Calculated properties

| compound | symmetry | case | measured | method | remark | result |
|---|---|---|---|---|---|---|
| AgZrHfMg | P4mm, #99 | - | - | PBEsol | - | elastic Debye temperature θ_D 269.3 K |
| Mn4Sc4Si3Ge | Pm, #6 | - | - | r²SCAN | - | ρ 4.538 g/cm³; mean nearest-neighbour (NN) spacing 2.615 Å; unit cell dimension a 6.740 Å; cell parameter along the b axis 3.864 Å; lattice parameter c 7.819 Å; lattice parameter β (conventional cell) 90.18 ° |
| CoY7I12 | R-3, #148 | neutral v_I defect (site 1 of 2), cell size N_atoms = 40 | - | r²SCAN | - | net spin magnetization integrated over the cell 1 Bohr magnetons; largest atomic spin magnetic moment 0.309 Bohr magnetons |
| In2PtIrMg4 | P-6m2, #187 | (11-20) face, film thickness 4.6 Å | - | r²SCAN | doubtful | D(E) averaged from about 0.2 eV below to about 0.2 eV above E_F 0.418 states/eV per atom |
| Zn2Cd5Se7 | R3m, #160 | - | - | MACE-MPA-0 (machine-learned potential) | - | modulus of rigidity (Hill average) 14.72 GPa; Hill Young's modulus E_H 39.62 GPa; C11 65.98 GPa; C12 31.85 GPa; C13 28.01 GPa; C33 77.47 GPa |
| ordered Zn0.5Hg0.5Se | Cm, #8 | - | - | PBEsol | - | ρ 6.910 g/cm³; mean nearest-neighbour (NN) spacing 2.497 Å; unit cell dimension a 13.78 Å; cell parameter along the b axis 4.140 Å; lattice parameter c 7.242 Å; lattice parameter β (conventional cell) 99.57 ° |
| AlPd5Hf | P4/mmm, #123 | neutral Hf_Al defect, 56-atom simulation cell, with respect to the elemental phases | - | PET-MAD-S 1.6 (machine-learned potential) | - | formation energy 1.39 eV |
| CaLiSi2 | Pnma, #62 | Mg_Li defect, doped with 25% magnesium | - | r²SCAN | - | unit cell dimension a 8.012 Å; cell parameter along the b axis 3.801 Å; lattice parameter c 10.70 Å; ⟨d⟩ from the doped site to its 7 NNs 2.825 Å; change in average atomic volume 1.276 % |
| zinc-blende HgSe | - | - | band gap = 0.0 eV (zero-gap material) | PBE0 | doubtful: the k-mesh, or the interpolation on it, may be too coarse | computed widest DOS gap near the Fermi level E_F 0.444 eV; computed HOMO-LUMO energy gap ΔE_HL 0.444 eV |
| Rh3Ta2 | Fdd2, #43 | - | - | PET-OMat-S (machine-learned potential) | - | B_0 231 GPa |
| Ti6Al2C | Fm-3m | - | - | rev-vdW-DF2 | - | D(E) averaged from about 0.4 eV below to about 0.4 eV above E_F 1.074 states/eV per atom; spin polarization P close to the Fermi level -4.36 %; largest atomic spin magnetic moment 0.247 Bohr magnetons |
| ordered Zr2.5Ti2.5Ge3 | Amm2, #38 | neutral Ge_Ti defect (8-fold site), cell size N_atoms = 32 | - | PBEsol | - | D(E) averaged from about 0.4 eV below to about 0.4 eV above E_F 0.637 states/eV per atom |
| Zn2Zr3La2 | R3m, #160 | (11-20) face, film thickness 5.1 Å | - | PBEsol | - | D(E) averaged from about 0.2 eV below to about 0.2 eV above E_F 1.284 states/eV per atom |
| ZrHfS2Se2 | P3m1, #156 | I_Se defect (site 4 of 4), substitution level 1/16 | - | HISS | doubtful | net spin magnetization integrated over the cell 0.500 Bohr magnetons; largest atomic spin magnetic moment 0.060 Bohr magnetons |
| MnRh4NiGa2 | P4/mmm | neutral Ga vacancy (site 2 of 2), 32-atom cell, from the pure elements | - | PET-OMat-S (machine-learned potential) | - | formation energy 3.40 eV |
| MgCs3H5 | I4/mcm, #140 | Bi_Mg defect, substitution level 1/4 | - | HSE06 | doubtful: it includes the strain energy of another functional's geometry | substitutional energy 2.93 eV |